When an O atom (bonded to 2 In and 2 Ga; 3.54 Å from the defect) at interstitial H (charge -1; as a hydroxyl; nearest metals Ga at 2.5 Å, Ga at 2.7 Å, In at 2.7 Å, Zn at 2.7 Å and Ga at 2.8 Å) in amorphous InGaZnO4 is calculated with LAK on r2SCAN geometries (remark: such values missed their lab check; a learned potential made the glass; it may ionize in a larger cell; metals trap two of the electrons, and in HSE06 such forms are almost never as stable as charge +1; includes a lasting rearrangement of the glass), the ¹⁷O C_Q is 2.62 MHz.
We ran DFT-PBEsol on the Σ29 (423)[11-2] symmetric tilt grain boundary in bcc Ta (remark: the same calculation in r2SCAN missed its lab check) and found that its interfacial energy of the grain boundary is 1.372 J/m².
We ran transition-state theory on r2SCAN+rVV10 on the etch step HF(g) → F (on 1 Al) + H (on 3 Al) (HF breaking its H-F bond) on adsorbate-free Al(111) (1.10 nm² surface cell) (remark: not checked against measurements) and found that its log10 r (r in s⁻¹ per free site) from the gas phase at 1 Torr, 25 °C is 4.0, its log10 r (r in s⁻¹ per free site) from the gas phase at 1 Torr, 250 °C is 3.7, its log10 r (r in s⁻¹ per free site) from the gas phase at 1 Torr, 600 °C is 3.6, its common logarithm of the elementary-step rate constant in s⁻¹ at 25 °C, referenced to the adsorbed state is 9.7 and its common logarithm of the elementary-step rate constant in s⁻¹ at 250 °C, referenced to the adsorbed state is 10.3.
When Cr at a substitutional site (Cr_Si) in diamond cubic Si (Fd-3m, No. 227) (charge -1, spin 3/2, about C3v symmetry, nucleus: Cr with 4 Si at 2.43 Å, part of the defect and with the most spin) is calculated with DD-PBE0 on HSE06 geometries (remark: transition-metal guests' couplings missed their lab check; the orbital term is left out, and may be large), the isotropic component of the chromium-53 hyperfine tensor is 7.90 MHz and the chromium-53 anisotropic hyperfine coupling T (A∥ = a_iso + 2T) is -3.18 MHz.
We ran HSE06-D3(BJ)//r2SCAN+rVV10 on the reaction HfBr* + 3 F* → Hf vacancy + HfF3Br(g) at a top Hf atom (originally bonded to already come out onto the surface, 6.3 Å from its site, and has 6 F) on fluorinated monoclinic HfO2(-111), with 18.3 F per nm² (in a rebuilt form of the surface, 1.31 nm² cell) (remark: not checked against measurements; the surface has many rebuilt forms, and lower ones may exist; the surface is metastable, as it has a lower form) and found that its energy cost of releasing the etch product from the surface into the gas phase is 2.86 eV.
We ran DFT-r2SCAN on a B substitutional on Si (B_Si) in α-quartz SiO2 (P3221, No. 154) (most stable geometry for each charge state) (remark: not checked against measurements) and found that its relaxation volume in charge state -1 with the Fermi level at the valence band maximum is -13.7 Å³, its relaxation volume for q = -1, EF at the CBM is -28.6 Å³, its dE_f/dε_∥ ((001) biaxial strain, tension positive, charge state -1, EF = E_VBM) is 46 meV/%, its dE_f/dε for uniaxial stress ∥ [100] (ε > 0 in tension, q = -1, EF = E_VBM, min. over orientations) is 1 meV/% and its max. dE_f/dε over orientations (uniaxial stress ∥ [100], tensile ε > 0, q = -1, EF = E_VBM) is 28 meV/%.
We ran r2SCAN+rVV10//rev-vdW-DF2 on the reaction Ru(C2H5)(CO)* → Ru(C2H5)* + CO* on Ru(10-11) (remark: the same calculation in rev-vdW-DF2 missed its lab check) and found that its activation energy from the adsorbed reactant is 0.11 eV.
When a Zn atom (bonded to 5 O; 3.57 Å from the defect) at an O vacancy holding one H (charge +1; as H on metal; the missing O was bonded to 4 Zn; nearest metals Zn at 1.7 Å, Zn at 2.1 Å, Zn at 2.7 Å, Zn at 2.7 Å and Ga at 3.2 Å) in a-Ga-Zn-O (cation ratio Ga:Zn = 1:5) is calculated with DFT-r2SCAN (remark: not checked against measurements; a learned potential made the glass; without the cell's charged background, about 0.2 eV higher per unit of positive charge; with the core hole its sign may differ), the initial-state Zn 1s core-level binding energy shift relative to the Zn average in the defect-free film is -0.21 eV and the Zn 1s binding energy shift in the initial-state approximation, relative to the same atom without the defect is -0.08 eV.